| Formula | Space group | System | Functional | Remark | E(α = 1 μm⁻¹) with SOC [eV] |
|---|---|---|---|---|---|
| cinnabar-type mercury selenide | P3221 | gap: HSE06, wavelength: 589, thickness: 500 | r2SCAN with spin-orbit coupling, by independent particles and with the shift to HSE06's gap, where absorption reaches 1 per μm | - | 1.63 |
| Ca2Pt3O8 | R-3m | gap: HSE06, wavelength: 589, thickness: 500 | r2SCAN with spin-orbit coupling, by independent particles and with the shift to HSE06's gap, where absorption reaches 1 per μm | by direct transitions alone, 0.34 eV above the indirect gap | 3.31 |